First-principles data

crystal & space group & theory & result \\
\hline
CaLaMgAl2Si3O12(OH) & P21/m, #11 & r2SCAN & hydrogen 1s occupation number per atom 0.4; hydrogen 1s band centre (filled states only, valence band top at zero) -6.29 eV; silicon 3p occupation number per atom 0.9; silicon 3p band centre (filled states only, valence band top at zero) -4.31 eV; oxygen 2p occupation number per atom 5.2; oxygen 2p band centre (filled states only, valence band top at zero) -2.60 eV \\
LaYPd4Si4 & P4/mmm, #123 & r2SCAN & lanthanum 5d occupation number per atom 2.2; occupied La 5d band center relative to the Fermi level -2.62 eV; lanthanum 4f occupation number per atom 0.2; occupied La 4f band center relative to the Fermi level -2.34 eV; yttrium 4d occupation number per atom 2.0; occupied Y 4d band center relative to the Fermi level -2.59 eV \\
TiRhGa3 & Pm-3m & r2SCAN & titanium 3d occupation number per atom 3.0; occupied Ti 3d band center relative to the Fermi level -2.01 eV; rhodium 4d occupation number per atom 8.4; occupied Rh 4d band center relative to the Fermi level -3.26 eV; gallium 4s occupation number per atom 1.0; occupied Ga 4s band center relative to the Fermi level -7.42 eV \\
YAgIn2 & I4/mmm, #139 & r2SCAN & indium 5p occupation number per atom 2.1; occupied In 5p band center relative to the Fermi level -2.73 eV \\
TlHCl4 & C2/c, #15 & r2SCAN+rVV10 & thallium 6s occupation number per atom 1.0; thallium 6s band centre (filled states only, valence band top at zero) -5.47 eV; thallium 6p occupation number per atom 1.3; hydrogen 1s occupation number per atom 0.5; hydrogen 1s band centre (filled states only, valence band top at zero) -4.71 eV; chlorine 3p occupation number per atom 5.3 \\
C16H11MnMoO9S2 & P-1, #2 & r2SCAN+rVV10 & manganese 3d occupation number per atom 6.0; manganese 3d band centre (filled states only, valence band top at zero) -1.44 eV; molybdenum 4d occupation number per atom 4.9; molybdenum 4d band centre (filled states only, valence band top at zero) -2.56 eV; hydrogen 1s occupation number per atom 0.7; hydrogen 1s band centre (filled states only, valence band top at zero) -6.17 eV \\
CsZnUTe3 & Cmcm, #63 & r2SCAN+rVV10 & cesium 5p occupation number per atom 6.0; cesium 5p band centre (filled states only, valence band top at zero) -9.73 eV; zinc 3d occupation number per atom 10; zinc 3d band centre (filled states only, valence band top at zero) -8.18 eV; uranium 6d occupation number per atom 2.1; uranium 5f occupation number per atom 3.3 \\
W2Ru3Ir3 & Pm & r2SCAN & tungsten 5d occupation number per atom 4.8; occupied W 5d band center relative to the Fermi level -3.35 eV; ruthenium 4d occupation number per atom 7.2; occupied Ru 4d band center relative to the Fermi level -3.04 eV; iridium 5d occupation number per atom 7.8; occupied Ir 5d band center relative to the Fermi level -3.79 eV \\
ordered Ag3In0.5Ga0.5 & R-3, #148 & r2SCAN & gallium 4s occupation number per atom 1.5; occupied Ga 4s band center relative to the Fermi level -6.07 eV; gallium 4p occupation number per atom 2.5; occupied Ga 4p band center relative to the Fermi level -3.02 eV \\
TiTaVIr & F-43m, #216 & r2SCAN & titanium 3d occupation number per atom 2.9; occupied Ti 3d band center relative to the Fermi level -2.07 eV; tantalum 5d occupation number per atom 4.0; occupied Ta 5d band center relative to the Fermi level -2.76 eV; vanadium 3d occupation number per atom 4.0; occupied V 3d band center relative to the Fermi level -1.39 eV \\
BaSr2AlO4F & I4/mcm, #140 & r2SCAN & barium 5p occupation number per atom 5.9; barium 5p band centre (filled states only, valence band top at zero) -10.86 eV; aluminum 3p occupation number per atom 0.7; aluminum 3p band centre (filled states only, valence band top at zero) -2.52 eV; oxygen 2p occupation number per atom 5.3; oxygen 2p band centre (filled states only, valence band top at zero) -1.55 eV \\
UPdGa5 & P4/mmm & r2SCAN & uranium 6d occupation number per atom 3.2; occupied U 6d band center relative to the Fermi level -3.47 eV; uranium 5f occupation number per atom 3.0; occupied U 5f band center relative to the Fermi level -0.87 eV; palladium 4d occupation number per atom 9.1; occupied Pd 4d band center relative to the Fermi level -4.33 eV \\
K4UO2(PO4)2 & P42/nmc, #137 & r2SCAN & potassium 3p occupation number per atom 6.0; potassium 3p band centre (filled states only, valence band top at zero) -11.52 eV; uranium 6d occupation number per atom 1.7; uranium 6d band centre (filled states only, valence band top at zero) -3.49 eV; uranium 5f occupation number per atom 2.5; uranium 5f band centre (filled states only, valence band top at zero) -1.84 eV \\
Fe7Al4Ge6 & Im-3m, #229 & r2SCAN & iron 3d occupation number per atom 6.9; occupied Fe 3d band center relative to the Fermi level -2.43 eV; aluminum 3p occupation number per atom 2.1; occupied Al 3p band center relative to the Fermi level -5.09 eV; germanium 4s occupation number per atom 1.4; occupied Ge 4s band center relative to the Fermi level -9.27 eV \\
LaRuIn & Pnma, #62 & r2SCAN & indium 5s occupation number per atom 1.1; occupied In 5s band center relative to the Fermi level -5.88 eV; indium 5p occupation number per atom 1.9; occupied In 5p band center relative to the Fermi level -2.61 eV \\
Ba2Pd3In5 & Ibam & r2SCAN & indium 5p occupation number per atom 2.2; occupied In 5p band center relative to the Fermi level -2.47 eV \\